Simulation summary

* tetragonal Bi2LaLi (#129): r2SCAN+rVV10 modulus of rigidity 25 GPa, elastic modulus (E) 64 GPa